{"formula": "Ba8As3PCl4", "sg": "R-3m", "xc": "r2SCAN+rVV10", "electron density of states mass [m_e]": 1.1, "effective density of conduction states at 300 K [per cm³]": 2.7e+19, "distance to the next conduction band [eV]": 0.00, "hole mass [m_e]": 3.5, "hole density of states mass [m_e]": 9.6, "effective density of valence states at 300 K [per cm³]": 7.4e+20}